First-principles data

[r2SCAN shifted to the HSE06 gap] LaP3O9 [C2221]: index of refraction for a-polarized light (589 nm) = 1.61, index of refraction along b at a wavelength of 589 nm = 1.60, refractive index nc at 589 nm = 1.58 [observed: LaP3O9 (amorphous): refractive index 1.6 (at 546.06 nm, melt-quenched glass), refractive index 1.6 (at 546.1 nm)]
[r2SCAN+rVV10 shifted to the HSE06 gap] CsFe2S3 [Cmcm]: index of refraction for a-polarized light (589 nm) = 2.85, index of refraction along b at a wavelength of 589 nm = 2.32, refractive index nc at 589 nm = 2.96
[r2SCAN+U shifted to the HSE06 gap] orthorhombic BiMnO3: index of refraction for a-polarized light (589 nm) = 3.18, index of refraction along b at a wavelength of 589 nm = 2.90, refractive index nc at 589 nm = 2.99
[r2SCAN shifted to the HSE06 gap] Ag2PtF8 [C2/m]: index of refraction at 28° to the b-axis for a wavelength of 589 nm = 2.74, principal refractive index at 589 nm (axis inclined 43° to c) = 2.79, refractive index at 589 nm in a direction 28° from the a axis = 3.37
[r2SCAN shifted to the HSE06 gap] K2NaNbOF5 [I4mm]: ordinary refractive index at 589 nm = 1.48, refractive index nc at 589 nm = 1.60
[r2SCAN shifted to the HSE06 gap] AgAsSe2 [R-3m]: ordinary refractive index at 589 nm = 6.73, refractive index nc at 589 nm = 6.63
[r2SCAN shifted to the HSE06 gap] BaCu3V2O8(OH)2 [C2/m]: index of refraction along b at a wavelength of 589 nm = 2.01, principal refractive index at 589 nm (axis inclined 16° to c) = 2.03, refractive index at 589 nm in a direction 12° from the a axis = 2.08 [observed: BaCu3V2O8(OH)2 (vesignieite): refractive index 2.08 (single crystal, at 589 nm, greatest principal value)]
[r2SCAN shifted to the HSE06 gap] Ba5HfN4F2 [Amm2]: index of refraction for a-polarized light (589 nm) = 2.57, index of refraction along b at a wavelength of 589 nm = 2.66, refractive index nc at 589 nm = 2.41
[r2SCAN shifted to the HSE06 gap] La(CO3)F [P-62m]: ordinary refractive index at 589 nm = 1.68, refractive index nc at 589 nm = 1.77
[r2SCAN shifted to the HSE06 gap + SOC] Ba2Bi2S5 [C2/m]: index of refraction along b at a wavelength of 589 nm = 3.48, refractive index at 589 nm in a direction 59° from the a axis = 3.27, principal refractive index at 589 nm (axis inclined 24° to c) = 3.80
[r2SCAN shifted to the HSE06 gap + SOC] Bi4O4ICl3 [P4mm]: ordinary refractive index at 589 nm = 2.79, refractive index nc at 589 nm = 2.52
[r2SCAN+rVV10 shifted to the HSE06 gap] Tl2AgScCl6 [I4/m]: ordinary refractive index at 589 nm = 2.01, refractive index nc at 589 nm = 2.02
[r2SCAN shifted to the HSE06 gap] Sr2CePuN4 [P2/m]: refractive index nc at 589 nm = 2.82, refractive index n at 589 nm for polarisation normal to (100) = 3.19, index of refraction along b at a wavelength of 589 nm = 4.04
[r2SCAN shifted to the HSE06 gap] In2TeO6 [Pnnm]: index of refraction for a-polarized light (589 nm) = 1.88, index of refraction along b at a wavelength of 589 nm = 1.95, refractive index nc at 589 nm = 1.92
[r2SCAN+rVV10 shifted to the HSE06 gap] C12H12O3 [P-1]: principal refractive index at 589 nm (axis inclined 39° to c) = 1.58, refractive index at 589 nm in a direction 20° from the a axis = 1.85, index of refraction at 54° to the b-axis for a wavelength of 589 nm = 2.30
[r2SCAN+rVV10 shifted to the HSE06 gap] C9H14Cl6N2O4 [P21]: index of refraction along b at a wavelength of 589 nm = 1.63, principal refractive index at 589 nm (axis inclined 36° to c) = 1.65, refractive index at 589 nm in a direction 29° from the a axis = 1.72